DFT results

According to HSE06, trigonal Ni3Sr2(10-10) surface (P-3m1, No. 164) (14.0 Å film) (remark: doubtful: it includes the strain energy of another functional's geometry) has a surface energy of 1.02 J/m².

According to HISS, tetragonal H5La2 (I41/amd, No. 141) has a density of states within about 0.4 eV of the Fermi level of 0.121 states/eV per atom.

According to PBEsol, a neutral Ir-on-Ni antisite (Ir_Ni) (site 6 of 7) in orthorhombic GaIrNi14 (Amm2, No. 38) (48-atom cell) has a density of states within about 0.4 eV of the Fermi level of 1.492 states/eV per atom, a spin polarisation near the Fermi level of -44.93 %, a net spin moment of the cell of 22.23 μB and a largest spin moment on one atom of 0.693 μB.

At the PBEsol level, monoclinic Cu2La3Zn7 (C2/m, No. 12) (remark: doubtful: it relaxed to a cell whose proportions differ from the given one's by over 8%) shows a lowest optical phonon at the zone centre (negative if imaginary) of 69.72 cm⁻¹.